GeSb2SeTe3, sheet; DFT (r2SCAN) (remark: doubtful); electron affinity: 4.84 eV
GeSnI4, sheet, -0.75% biaxial strain in its plane; DFT-PBE; electron affinity: 3.89 eV
ordered W0.5Mo0.5Te2, nanosheet; DFT (r2SCAN); electron affinity: 3.84 eV
Bi2Al2As3Br3, sheet; DFT (LDA) (remark: doubtful); electron affinity: 4.28 eV
GeSSe, nanosheet; BLYP (remark: doubtful); electron affinity: 5.25 eV
AuCl, nanosheet, +0.5% biaxial strain in its plane; PBE+D3; electron affinity: 3.52 eV
Hf2PtS5Se, nanosheet, +2% uniaxial strain in its plane, at right angles to a shortest lattice vector; DFT (r2SCAN) (remark: doubtful); electron affinity: 4.95 eV
HfSSe, nanosheet; hybrid DFT (HSE06); electron affinity: 4.83 eV
GeSe, nanosheet; MS2; electron affinity: 3.32 eV
PtSSe, nanosheet; DFT (r2SCAN); electron affinity: 4.47 eV
Bi2Sb2Se3Te3, nanosheet; DFT-PBEsol (remark: doubtful); electron affinity: 4.89 eV
TiSe2, nanosheet; PBE+rVV10L; electron affinity: 5.61 eV
AgInI2, nanosheet; HSE06@PBE; electron affinity: 3.19 eV
SnSSe, nanosheet; DFT-PBEsol; electron affinity: 5.23 eV
AgBiCl4, nanosheet, on the lattice of NaBiCl4; HSEsol; electron affinity: 4.50 eV
VSe2, nanosheet, on the lattice of NbSe2; DFT-PBE; electron affinity: 5.32 eV
InSe, sheet, +1.5% biaxial strain in its plane; DFT (LDA); electron affinity: 5.03 eV
SbP, sheet; DFT (r2SCAN); electron affinity: 3.69 eV
SbI3, nanosheet, +1.6% biaxial strain in its plane; HSE06@PBE; electron affinity: 3.84 eV
ZrPtS2Se2, nanosheet; DFT (LDA) (remark: doubtful); electron affinity: 5.26 eV
CrSBr, nanosheet, -2.4% uniaxial strain in its plane, at right angles to a shortest lattice vector; MS2; electron affinity: 4.80 eV
GeSb2Te4, nanosheet; PW91; electron affinity: 4.25 eV
BiSbSe3, nanosheet, +2.4% biaxial strain in its plane; DFT (LDA) (remark: doubtful); electron affinity: 5.63 eV
PbS, nanosheet; DFT (r2SCAN); electron affinity: 2.54 eV
Ga4N3Cl3, nanosheet; DFT-PBEsol (remark: doubtful); electron affinity: 4.21 eV
GeSb2S4, nanosheet; vdW-DF-cx (remark: doubtful); electron affinity: 4.99 eV
Bi2Te2S, nanosheet, +1% biaxial strain in its plane; PBE0@PBE; electron affinity: 4.30 eV
BiSbS3, nanosheet; HSE06@PBE; electron affinity: 4.11 eV
Bi2Te3, nanosheet, -1% biaxial strain in its plane; DFT-PBE; electron affinity: 4.36 eV
TiSSe, sheet; DFT (LDA) (remark: doubtful); electron affinity: 6.05 eV
SnHgSeTe, nanosheet; DFT-PBEsol (remark: doubtful); electron affinity: 4.58 eV
GaS, nanosheet, +1.2% biaxial strain in its plane; DFT-PBE; electron affinity: 4.18 eV